Computed values

| Crystal | Space group | System | Theory | Remark | Result |
|---|---|---|---|---|---|
| amorphous indium gallium zinc oxide with an atomic ratio of In:Ga:Zn = 3:1:1 | - | In atom (bonded to 6 O; to 5 O without the defect; 2.62 Å from the defect) at interstitial H (charge -1; as a hydroxyl; nearest metals In at 2.6 Å, In at 2.6 Å, In at 3.2 Å, Ga at 3.3 Å and Zn at 3.7 Å) | r²SCAN | not checked against measurements; a learned potential made the glass; metals trap two of the electrons, and in HSE06 such forms are almost never as stable as charge +1; without the cell's charged background, about 0.2 eV higher per unit of positive charge; with the core hole its sign may differ | In 1s binding energy shift in the initial-state approximation, relative to the In mean in the pristine film -0.06 eV; initial-state contribution to the In 1s binding energy shift, referenced to the same atom with no defect present 0.04 eV |
| reaction Mo(CH2CHCH2)Cp(CO)2* → Mo(CH2CHCH)Cp(CO)2* + H* on Mo(110) precovered with 1.7 (Cp) per nm² | - | 1.75 nm² of surface per periodic cell | r2SCAN+rVV10//rev-vdW-DF2 | the same calculation in rev-vdW-DF2 missed its lab check on clean surfaces' barriers; an adsorbed state may be short-lived; no saddle, as the path falls straight to the products | E_max(proposed path) − E(adsorbed reactant) 0.22 eV |
| initially bare Si0.5Ge0.5(100), with buckled dimers (p(2×2)), after adsorbing 6.5 Br per nm² | - | simulation cell with a 1.23 nm² cross-section parallel to the surface | r2SCAN+rVV10 | one random arrangement of the alloy | Q_Bader (mean) of added Br bound to 1 Ge -0.43 e; average Br–Ge bond length of added Br bonded to 1 Ge 2.314 angstrom |
| Ag2Lu | I4/mmm | r2SCAN-optimized geometry | LAK + Boltzmann transport with a constant mean free path | the same calculation in r2SCAN missed its lab check | apparent Hall density at T = 295 K based on the magnitude of the average R_H 11.9 ×10²² cm⁻³; Hall mobility μ_H at 295 K per nanometer of mean free path 0.326 cm² V⁻¹ s⁻¹ |
| aqueous conversion of [In(C5H7O2)(OH)(H2O)3]⁺ (octahedral, singlet, ligand bound by 2 carbonyl O) to [In(C5H7O2)(OH)(H2O)4]⁺ (pentagonal bipyramidal, singlet, ligand bound by 2 carbonyl O) | - | balanced by liquid water; ligand, in any protonation state: acetylacetonate | LC-ωPBE-D3(BJ)/SMD//B3LYP-D4 with no outer waters | not checked against measurements | standard Gibbs energy difference (products − reactants) at 25 °C 24.9 kJ mol⁻¹ |
| Al2Au | Fm-3m | neutral vacancy on the aluminum sublattice (VAl), referenced to elemental Al | r2SCAN+rVV10 on rescaled r2SCAN geometries | not checked against measurements | formation energy 2.01 eV |
| scission of surface-bound Al(CH3)3Cl into surface-bound Al(CH3)2Cl and CH3 on Cu(111) | - | - | r2SCAN+rVV10//rev-vdW-DF2 | this method puts whole depositions too far uphill | surface reaction energy ΔE, each adsorbate in its own cell -0.50 eV |
| alpha-CaF2 | - | tantalum at an interstitial site (Ta_{i}) | HSE | a lower state may be missing; this method missed its lab check on levels | FWHM at 300 K of the luminescence from electron capture by a centre of charge +4 0.94 eV |
| an O vacancy holding one H in amorphous InGaZnO4 of low density (5.53 g/cm³) | - | charge 0, with H bonded to Zn at 1.58 Å, Zn at 1.88 Å, and 2.47 Å from the nearest O | r²SCAN | a learned potential made the glass | q_Bader(H) -0.34 e |
| amorphous indium gallium zinc oxide with an atomic ratio of In:Ga:Zn = 1:1:2 | - | O atom (bonded to 1 Ga and 3 Zn; 3.40 Å from the defect) at an O vacancy holding one H (charge +1; as H on metal; the missing O was bonded to 1 In and 2 Zn; nearest metals Zn at 1.8 Å, Zn at 1.9 Å, In at 2.8 Å, Zn at 2.8 Å and Zn at 3.3 Å) | r²SCAN | not checked against measurements; a learned potential made the glass; without the cell's charged background, about 0.2 eV higher per unit of positive charge; with the core hole its sign may differ | O 1s binding energy shift in the initial-state approximation, relative to the O mean in the pristine film 0.12 eV; initial-state contribution to the O 1s binding energy shift, referenced to the same atom with no defect present 0.11 eV |
| amorphous SiBCN with 8 at.% H (Si28B24N54C8H10 model) | - | reaction B-C + H2O → B-OH + H-C of one molecule with one B-C bond, at one 1.59 Å bond picked for a low transition state, with the attacked B bonded to 2 N and 1 C, and the leaving C to 3 B and 1 Si at angles of 99°, 116° and 126° to the bond, in the product | r2SCAN+rVV10 | the glass is a bond-switching model | separation between the B under attack and the departing C 2.81 angstrom; B–O distance (attacked atom to the molecule's O) 1.39 angstrom; distance d(O–H) between the molecule's O and the H being transferred 1.92 angstrom; d(C_leaving–H_transferred) 1.07 angstrom |
| reaction [Ru(H2O)6]³⁺ + C2H3N4⁻ ⇌ [Ru(C2H4N4)(OH)(H2O)4]²⁺ + H2O in aqueous solution | - | ligand, in any protonation state: 3-amino-1,2,4-triazole | r2SCAN-D4/SMD//B3LYP-D4 with 12 explicit outer waters | the same calculation in ωB97M-V/SMD missed its lab check; the method's mean absolute error on like measurements is 1.9 log units | log10 of the association constant at 25 °C 19.2 |
| Rh | Fm-3m | titanium at a substitutional site (TiRh) | PBEsol on r2SCAN geometries | not checked against measurements | solution energy of Ti relative to bulk Ti -2.40 eV |
| zinc-blende GaAs | - | - | r²SCAN | - | on-site IFC of As (isotropic) 11.4 eV/Å² |
| Ir_2 supported on Si(100)(2×1)-H, two H per dimer (one on each dimer atom) | - | lowest-energy configuration found, surface reaction allowed | HSE06+D3(BJ)//r2SCAN+rVV10 | the same calculation in r2SCAN+rVV10 missed its lab check; it reacts with the surface, and a lower structure may well be missing; the program warned about an electronic state | energy gain per atom on clustering of isolated adatoms (positive if clustering is favourable) 0.15 eV |
| Co(CO)3(NO) adsorbed on Ru(0001) precovered with 1 ML H in fcc hollows | - | undissociated, 0.99 molecules/nm² | r2SCAN+rVV10 | at best metastable, as a reacted form is lower in r2SCAN+rVV10 | net charge of the adsorbed species by Bader partitioning -0.02 e; Δφ upon adsorption -0.07 eV |
| α-quartz SiO2 | P3221 | substitutional gold impurity at the silicon site (AuSi), charge +1, spin 1, about C1 symmetry, nucleus: O with 2 Si at 1.59 to 1.63 Å, 4.06 Å from the atom with the most spin | PBEsol on HSE06 geometries | - | isotropic hyperfine parameter a for ¹⁷O -1.05 MHz; A_dip(¹⁷O) (A∥ = A_iso + 2A_dip) -5.89 MHz; ¹⁷O quadrupole coupling constant -4.34 MHz; net spin within the atom's Voronoi cell 0.071 electrons |
| amorphous indium gallium zinc oxide with an atomic ratio of In:Ga:Zn = 1:2:1 | - | O atom (bonded to 1 In, 1 Ga and 2 Zn at 1.95 to 2.10 Å), sample 2, generated by quenching, no defect introduced | LAK on r2SCAN geometries | such values missed their lab check; a learned potential made the glass | ¹⁷O NMR quadrupolar coupling parameter C_Q 3.74 MHz |
| β-ZrF4(100) slab with one ZrF4 unit added | - | reaction Zr* + 4 F* + 3 CH4(g) → ZrF(CH3)3(g) + 3 HF(g) at the added Zr atom (originally bonded to 6 F), simulation cell with a 1.54 nm² cross-section parallel to the surface | rev-vdW-DF2//r2SCAN+rVV10 | r2SCAN+rVV10 missed its lab check on which materials etch | energy change of the overall reaction per etched atom 8.63 eV |
| gas-phase reaction ZrF4(py) → ZrF4 + pyridine | - | py: pyridine | ωB97M(2)//PBE0-D3(BJ) | not checked against measurements | BDE at 298 K 104.0 kJ mol⁻¹ |
| A15 Nb3Os | Pm-3n | r2SCAN structure | r2SCAN + Boltzmann transport with a constant relaxation time | this method missed its lab check on Hall coefficients for a constant mean free path | normal Hall coefficient at 295 K (low field, negative for n-type conduction) -0.022 ×10⁻¹⁰ m³/C |
| single gas-phase pair of neutral Zn and Hg atoms | - | zero of energy at infinitely separated atoms, lowest electronic state obtained | scalar-relativistic CCSD(T) | not checked against measurements | E_int at R = 0.8 Å 505.9 eV; E_int at R = 0.9 Å 313.6 eV; E_int at R = 1 Å 199.9 eV; E_int at R = 1.1 Å 129.1 eV; E_int at R = 1.2 Å 83.01 eV; E_int at R = 1.3 Å 53.77 eV |
| rearranged amorphous Si3N4 with F and NH | - | recoil ejection of N from the surface, N atom 1.35 Å below the topmost atom, with 3 N-Si bonds to the surface, recoil along the outward surface normal, 1.16 nm² cell, 0 K | r2SCAN molecular dynamics | not checked against measurements; a learned potential made the glass | outward kinetic energy of escaped nitrogen (estimated, 11.16 eV recoil) 0.22 eV; outward kinetic energy of escaped nitrogen (estimated, 13.68 eV recoil) 3.23 eV |
| C | Fd-3m | scandium replacing carbon at the intrinsic stacking fault on the (111) plane, charge state -1 | HSE06 on r2SCAN geometries (VASP) | not checked against measurements | segregation energy at the site closest to the fault plane (negative = bound) -1.010 eV |